Computed values

Task: estimate the MACE-MPA-0 (machine-learned potential) result for a Hf_Sn⁰ center in orthorhombic HfSnO4 [Cmmm] (24-atom simulation cell, with respect to the elemental phases).
Answer: formation energy -5.58 eV